DFT results

Q: What does hybrid DFT (HSE06) give for substitutional Hf on the Al site complexed with a missing O atom (Hf_Al–v_O) in rhombohedral lanthanum aluminium oxide (remark: shallow levels aren't counted)?
A: The highest stable charge is 3 e and the lowest stable charge is -1 e.